N on O's site in amorphous InGaZnO4 of low density (5.24 g/cm³), mean over sites
functional: HISS
remark: a learned potential made the glass; not checked against measurements, and a related check on crystals missed
reaction energy ΔE for V_O (charge 0) + ½N2 → filled site (charge -1) with EF at the conduction band minimum (negative if favourable): -0.34 eV
reaction energy ΔE for V_O (charge +2) + ½N2 → filled site (charge -1) with EF at the conduction band minimum (negative if favourable): -1.37 eV

chlorine incorporated in place of oxygen in an amorphous oxide of In, Ga and Zn in the atomic ratio 1:1:4, averaged over sites
functional: DD-PBE0
remark: a learned potential made the glass; not checked against measurements; the sites that gave a value needn't be typical
reaction energy ΔE for V_O (charge 0) + ½Cl2 → filled site (charge +1) with EF at the conduction band minimum (negative if favourable): -1.48 eV
reaction energy ΔE for V_O (charge +2) + ½Cl2 → filled site (charge +1) with EF at the conduction band minimum (negative if favourable): -2.66 eV

amorphous indium zinc oxide (1:1 In:Zn) with one O replaced by N, O site, original bond lengths 1.96 Å (Zn), 2.02 Å (In), 2.14 Å (In)
functional: DD-PBE0
remark: a learned potential made the glass; not checked against measurements, and a related check on crystals missed; one site in one model
reaction energy ΔE for V_O (charge 0) + ½N2 → filled site (charge -1) with EF at the conduction band minimum (negative if favourable): 1.10 eV
reaction energy ΔE for V_O (charge +2) + ½N2 → filled site (charge -1) with EF at the conduction band minimum (negative if favourable): 0.74 eV

nitrogen incorporated in place of oxygen in an amorphous oxide of In, Ga and Zn in the atomic ratio 3:1:1, oxygen site, original nearest neighbors: Ga 2.00 Å, In 2.19 Å, In 2.32 Å, In 2.34 Å
functional: HSE06 (relaxed in HSE06)
remark: a learned potential made the glass; not checked against measurements, and a related check on crystals missed; one site in one model
reaction energy ΔE for V_O (charge 0) + ½N2 → filled site (charge -1) with EF at the conduction band minimum (negative if favourable): -0.11 eV
reaction energy ΔE for V_O (charge +2) + ½N2 → filled site (charge -1) with EF at the conduction band minimum (negative if favourable): 0.54 eV

nitrogen incorporated in place of oxygen in an amorphous oxide of In, Ga and Zn in the atomic ratio 4:2:3, O site with bonds of 1.88 Å to Ga, 2.05 and 2.06 Å to Zn and 2.41 Å to In before substitution
functional: HISS
remark: a learned potential made the glass; not checked against measurements, and a related check on crystals missed; one site in one model
reaction energy ΔE for V_O (charge 0) + ½N2 → filled site (charge -1) with EF at the conduction band minimum (negative if favourable): -1.27 eV
reaction energy ΔE for V_O (charge +2) + ½N2 → filled site (charge -1) with EF at the conduction band minimum (negative if favourable): -2.58 eV

N on O's site in amorphous In-Ga-Zn oxide (In:Ga:Zn = 10:1:1), at an O site originally bonded to Ga at 1.84 Å, In at 2.04 Å, In at 2.14 Å
functional: HISS
remark: a learned potential made the glass; not checked against measurements, and a related check on crystals missed; one site in one model
reaction energy ΔE for V_O (charge 0) + ½N2 → filled site (charge -1) with EF at the conduction band minimum (negative if favourable): 0.39 eV
reaction energy ΔE for V_O (charge +2) + ½N2 → filled site (charge -1) with EF at the conduction band minimum (negative if favourable): -0.19 eV

amorphous indium gallium oxide (1:5 In:Ga) with one O replaced by N, site: O, original bonds: O–Ga 1.87 Å, O–Ga 1.94 Å, O–In 2.16 Å
functional: DFT-r2SCAN
remark: a learned potential made the glass; not checked against measurements, and a related check on crystals missed; one site in one model
reaction energy ΔE for V_O (charge 0) + ½N2 → filled site (charge -1) with EF at the conduction band minimum (negative if favourable): -1.00 eV
reaction energy ΔE for V_O (charge +2) + ½N2 → filled site (charge -1) with EF at the conduction band minimum (negative if favourable): -1.43 eV

fluorine incorporated in place of oxygen in an amorphous oxide of In, Ga and Zn in the atomic ratio 5:1:3, oxygen site, original nearest neighbors: Zn 2.10 Å, In 2.10 Å, In 2.12 Å, In 2.33 Å
functional: DFT-HSE06
remark: a learned potential made the glass; not checked against measurements; one site in one model
reaction energy ΔE for V_O (charge 0) + ½F2 → filled site (charge +1) with EF at the conduction band minimum (negative if favourable): -4.33 eV
reaction energy ΔE for V_O (charge +2) + ½F2 → filled site (charge +1) with EF at the conduction band minimum (negative if favourable): -3.89 eV

nitrogen incorporated in place of oxygen in an amorphous oxide of In, Ga and Zn in the atomic ratio 1:3:2, O site with bonds of 1.79 Å to Ga, 1.94 and 2.10 Å to Zn and 2.41 Å to In before substitution
functional: DFT-HSE06
remark: a learned potential made the glass; not checked against measurements, and a related check on crystals missed; one site in one model
reaction energy ΔE for V_O (charge 0) + ½N2 → filled site (charge -1) with EF at the conduction band minimum (negative if favourable): 1.05 eV
reaction energy ΔE for V_O (charge +2) + ½N2 → filled site (charge -1) with EF at the conduction band minimum (negative if favourable): -0.57 eV

chlorine incorporated in place of oxygen in an amorphous oxide of In, Ga and Zn in the atomic ratio 4:1:1, oxygen site, original nearest neighbors: Zn 2.02 Å, In 2.16 Å, In 2.16 Å, In 2.39 Å
functional: DFT-HSE06
remark: a learned potential made the glass; not checked against measurements; one site in one model
reaction energy ΔE for V_O (charge 0) + ½Cl2 → filled site (charge +1) with EF at the conduction band minimum (negative if favourable): -2.41 eV
reaction energy ΔE for V_O (charge +2) + ½Cl2 → filled site (charge +1) with EF at the conduction band minimum (negative if favourable): -1.91 eV

Cl on O's site in amorphous In-Ga-Zn oxide (In:Ga:Zn = 5:1:6), at an O site originally bonded to Zn at 1.91 Å, Zn at 1.93 Å, Zn at 1.94 Å, Zn at 1.98 Å
functional: DFT-HSE06
remark: a learned potential made the glass; not checked against measurements; one site in one model
reaction energy ΔE for V_O (charge 0) + ½Cl2 → filled site (charge +1) with EF at the conduction band minimum (negative if favourable): -1.61 eV
reaction energy ΔE for V_O (charge +2) + ½Cl2 → filled site (charge +1) with EF at the conduction band minimum (negative if favourable): -1.79 eV

fluorine incorporated in place of oxygen in an amorphous oxide of In, Ga and Zn in the atomic ratio 2:1:2, site: O, original bonds: O–Ga 1.78 Å, O–Ga 1.91 Å, O–In 2.15 Å
functional: HSE06 (relaxed in HSE06)
remark: a learned potential made the glass; not checked against measurements; one site in one model; the glass itself moved as HSE06 relaxed it
reaction energy ΔE for V_O (charge 0) + ½F2 → filled site (charge +1) with EF at the conduction band minimum (negative if favourable): -4.29 eV
reaction energy ΔE for V_O (charge +2) + ½F2 → filled site (charge +1) with EF at the conduction band minimum (negative if favourable): -4.00 eV

amorphous indium gallium oxide (3:1 In:Ga) with one O replaced by Cl, on a fourfold-coordinated O site with Ga (1.89, 1.98 Å) and In (2.15, 2.45 Å) neighbors in the defect-free host
functional: DFT-HSE06
remark: a learned potential made the glass; not checked against measurements; one site in one model
reaction energy ΔE for V_O (charge 0) + ½Cl2 → filled site (charge +1) with EF at the conduction band minimum (negative if favourable): -1.88 eV
reaction energy ΔE for V_O (charge +2) + ½Cl2 → filled site (charge +1) with EF at the conduction band minimum (negative if favourable): -0.24 eV

F on O's site in amorphous In-Ga-Zn oxide (In:Ga:Zn = 1:2:1), at an O site originally bonded to Ga at 1.84 Å, Ga at 1.87 Å, Zn at 2.33 Å
functional: DD-PBE0
remark: a learned potential made the glass; not checked against measurements; one site in one model
reaction energy ΔE for V_O (charge 0) + ½F2 → filled site (charge +1) with EF at the conduction band minimum (negative if favourable): -4.14 eV
reaction energy ΔE for V_O (charge +2) + ½F2 → filled site (charge +1) with EF at the conduction band minimum (negative if favourable): -5.16 eV

amorphous indium zinc oxide (1:2 In:Zn) with one O replaced by Cl, on a fourfold-coordinated O site with Zn (1.95, 2.03 Å) and In (2.12, 2.51 Å) neighbors in the defect-free host
functional: HISS
remark: a learned potential made the glass; not checked against measurements; one site in one model
reaction energy ΔE for V_O (charge 0) + ½Cl2 → filled site (charge +1) with EF at the conduction band minimum (negative if favourable): -2.21 eV
reaction energy ΔE for V_O (charge +2) + ½Cl2 → filled site (charge +1) with EF at the conduction band minimum (negative if favourable): -2.56 eV

amorphous gallium zinc oxide (2:1 Ga:Zn) with one O replaced by N, O site, originally CN = 3 with r(O–Ga) = 1.86, 1.92, 2.02 Å
functional: DFT-r2SCAN
remark: a learned potential made the glass; not checked against measurements, and a related check on crystals missed; one site in one model
reaction energy ΔE for V_O (charge 0) + ½N2 → filled site (charge -1) with EF at the conduction band minimum (negative if favourable): -0.82 eV
reaction energy ΔE for V_O (charge +2) + ½N2 → filled site (charge -1) with EF at the conduction band minimum (negative if favourable): -0.64 eV

nitrogen incorporated in place of oxygen in an amorphous oxide of In, Ga and Zn in the atomic ratio 3:2:1, where the removed O had bonds to Ga (1.89 Å), Zn (1.94 Å) and In (2.18 and 2.49 Å)
functional: HISS
remark: a learned potential made the glass; not checked against measurements, and a related check on crystals missed; one site in one model
reaction energy ΔE for V_O (charge 0) + ½N2 → filled site (charge -1) with EF at the conduction band minimum (negative if favourable): -0.74 eV
reaction energy ΔE for V_O (charge +2) + ½N2 → filled site (charge -1) with EF at the conduction band minimum (negative if favourable): -1.44 eV

fluorine incorporated in place of oxygen in an amorphous oxide of In, Ga and Zn in the atomic ratio 2:1:1, 4-fold O site, pre-defect In–O distances 2.10/2.17/2.19/2.38 Å
functional: DFT-r2SCAN
remark: a learned potential made the glass; not checked against measurements; one site in one model
reaction energy ΔE for V_O (charge 0) + ½F2 → filled site (charge +1) with EF at the conduction band minimum (negative if favourable): -4.73 eV
reaction energy ΔE for V_O (charge +2) + ½F2 → filled site (charge +1) with EF at the conduction band minimum (negative if favourable): -4.80 eV

amorphous gallium zinc oxide (1:5 Ga:Zn) with one O replaced by N, O site, original bond lengths 1.80 Å (Ga), 1.89 Å (Zn), 1.98 Å (Zn)
functional: DFT-HSE06
remark: a learned potential made the glass; not checked against measurements, and a related check on crystals missed; one site in one model
reaction energy ΔE for V_O (charge 0) + ½N2 → filled site (charge -1) with EF at the conduction band minimum (negative if favourable): 0.68 eV
reaction energy ΔE for V_O (charge +2) + ½N2 → filled site (charge -1) with EF at the conduction band minimum (negative if favourable): -0.25 eV

Cl on O's site in amorphous In-Ga-Zn oxide (In:Ga:Zn = 1:1:2), at an O site originally bonded to Zn at 1.97 Å, Zn at 2.07 Å, In at 2.13 Å, In at 2.29 Å
functional: HISS
remark: a learned potential made the glass; not checked against measurements; one site in one model
reaction energy ΔE for V_O (charge 0) + ½Cl2 → filled site (charge +1) with EF at the conduction band minimum (negative if favourable): -1.73 eV
reaction energy ΔE for V_O (charge +2) + ½Cl2 → filled site (charge +1) with EF at the conduction band minimum (negative if favourable): -3.31 eV

amorphous indium gallium oxide (1:2 In:Ga) with one O replaced by Cl, site: O, original bonds: O–Ga 1.84 Å, O–Ga 1.88 Å, O–In 2.17 Å
functional: HISS
remark: a learned potential made the glass; not checked against measurements; one site in one model
reaction energy ΔE for V_O (charge 0) + ½Cl2 → filled site (charge +1) with EF at the conduction band minimum (negative if favourable): -2.07 eV
reaction energy ΔE for V_O (charge +2) + ½Cl2 → filled site (charge +1) with EF at the conduction band minimum (negative if favourable): -1.18 eV

F on O's site in amorphous Ga-Zn oxide (Ga:Zn = 1:1), at an O site originally bonded to Ga at 1.80 Å, Ga at 1.83 Å, Zn at 1.95 Å
functional: HSE06 (relaxed in HSE06)
remark: a learned potential made the glass; not checked against measurements; one site in one model
reaction energy ΔE for V_O (charge 0) + ½F2 → filled site (charge +1) with EF at the conduction band minimum (negative if favourable): -3.67 eV
reaction energy ΔE for V_O (charge +2) + ½F2 → filled site (charge +1) with EF at the conduction band minimum (negative if favourable): -5.09 eV

F on O's site in amorphous In-Ga-Zn oxide (In:Ga:Zn = 3:1:2), at an O site originally bonded to In at 2.09 Å, In at 2.10 Å, In at 2.15 Å
functional: HSE06 (relaxed in HSE06)
remark: a learned potential made the glass; not checked against measurements; one site in one model
reaction energy ΔE for V_O (charge 0) + ½F2 → filled site (charge +1) with EF at the conduction band minimum (negative if favourable): -4.44 eV
reaction energy ΔE for V_O (charge +2) + ½F2 → filled site (charge +1) with EF at the conduction band minimum (negative if favourable): -3.69 eV

fluorine incorporated in place of oxygen in an amorphous oxide of In, Ga and Zn in the atomic ratio 2:3:1, O site, original bond lengths 1.87 Å (Ga), 2.12 Å (In), 2.14 Å (In)
functional: DD-PBE0
remark: a learned potential made the glass; not checked against measurements; one site in one model
reaction energy ΔE for V_O (charge 0) + ½F2 → filled site (charge +1) with EF at the conduction band minimum (negative if favourable): -3.88 eV
reaction energy ΔE for V_O (charge +2) + ½F2 → filled site (charge +1) with EF at the conduction band minimum (negative if favourable): -4.88 eV